[HSE06+D3(BJ)] ScInSeTe2 [R-3m]: computed band gap = 0.00 eV
[DFT-HSE06] TlCoCl3 [P63/mmc], spins parallel: net spin moment = 0.60 μB/atom
[MS-PBEl] rhombohedral Al6Co [R-3m, No. 166], spins alternating (11-20) planes: computed band gap = 0.00 eV
[DFT (LDA)] NbSeTe [P1] (remark: doubtful: it includes the strain energy of another functional's geometry): E_form = -0.64 eV/atom
[DFT-r2SCAN] cubic CuFe4Hf [F-43m, No. 216]: net spin moment = 1.49 μB/atom
[rSCAN] orthorhombic Ni2VSi3 [Ibam, No. 72]: N(E) within ~0.4 eV of EF = 0.488 states/eV per atom
[DFT (LDA)] tetragonal Bi2ZnNi9 [P4/mmm, No. 123]: N(E) within ~0.4 eV of EF = 0.830 states/eV per atom, DOS spin polarization near EF = -5.10 %, largest local magnetic moment (spin contribution) = 0.136 μB
[DFT-r2SCAN] tetragonal Ni2YbGe2 [I4/mmm, No. 139], -1.5% uniaxial strain along [001]: average volume per atom = 15.8 Å3/atom
[PBEsol+SOC] Ba3FeSn2O9 [P-3m1], at 2.5 GPa: N(E) within ~0.4 eV of EF = 0.159 states/eV per atom, maximum magnitude of the site-projected orbital moment = 0.013 μB
[SevenNet-l3i5 (machine-learned potential)] CuHg2GaS4 [Fmm2]: ΔE relative to the I-4 configuration = 14.79 meV/atom
[OFR2] Ca2LuWO6 [C2/m]: computed band gap = 0.00 eV
[DFT-HSE06] tetragonal TiNb8 [I4/mmm, No. 139], -3.6% biaxial strain in the (100) plane, other dimensions held: N(E) within ~0.2 eV of EF = 1.103 states/eV per atom, elastic strain energy = 60.33 meV/atom, half-trace of the in-plane stress tensor (compression negative) = -16.41 GPa
[DFT-HSE06] Ta5CN4 [R-3m]: N(E) within ~0.2 eV of EF = 0.318 states/eV per atom
[DFT-PBEsol] Mg10SeSTe8 [C222]: unit cell dimension a = 6.338 Å, unit cell dimension b = 31.20 Å, cell parameter along the c axis = 6.338 Å, crystallographic density Dx = 3.644 g/cc, average nearest-neighbor distance = 2.700 Å
[Stillinger-Weber (force field)] rhombohedral Zn2Hg2S3Te [R3m, No. 160]: average volume per atom = 24.0 Å3/atom
[rev-vdW-DF2] monoclinic ReMoTiTe6 [Cm, No. 8]: E_form = -0.24 eV/atom
[DFT-r2SCAN] Ag2CuTiSe4 [I-4]: N(E) within ~0.2 eV of EF = 0.774 states/eV per atom
[DFT-r2SCAN] YNi4B [P6/mmm], at 2.5 GPa: N(E) within ~0.4 eV of EF = 0.546 states/eV per atom
[DFT (LDA)] cubic FeMn [Pm-3m, No. 221]: net spin moment = 1.50 μB/atom
[DFT-r2SCAN] tetragonal Co2La3N6 [I4/mmm, No. 139]: average volume per atom = 13.1 Å3/atom
[DFT-PBEsol] tetragonal Pd8Ru [I4/mmm, No. 139]: average volume per atom = 14.5 Å3/atom
[rev-vdW-DF2] monoclinic ordered TiS1.25Te0.75 [Pm, No. 6]: N(E) within ~0.4 eV of EF = 0.464 states/eV per atom
[HSE06+D3(BJ)] VS2H [R3m], on the lattice of TaS2H: me* = 1.24 m_e
[PET-MAD-S 1.6 (machine-learned potential)] hexagonal Sn2Zn3RhLa3 [P-62m, No. 189]: elastic stiffness c44 = 47.79 GPa, VRH Poisson's ratio = 0.265, isotropic aggregate VP = 3.652 km s⁻¹, polycrystalline transverse sound velocity = 2.067 km s⁻¹, elastic-constant Debye temperature TD = 236.5 K